Calculated properties

Formula, Space group, Theory, Binding energy of the exciton by the Wannier-Mott model [eV], Radius of the exciton by the Wannier-Mott model [Å]
Th2N2Se, "P-3m1, No. 164", the Wannier-Mott model (on r²SCAN's masses and permittivity), 0.074, 13.2
BaBe2N2, I4/mcm, the Wannier-Mott model (on r²SCAN's masses and permittivity), 0.176, 8.1